compound & space group & system & method & remark & E$_{form}$ [eV] \\
\hline
ZrCl$_{2}$I$_{2}$ & P2/c, #13 & neutral I vacancy (VI), 30-atom supercell, elemental reference states & HSE06+D3(BJ) & doubtful: it includes the strain energy of another functional's geometry & 2.6 \\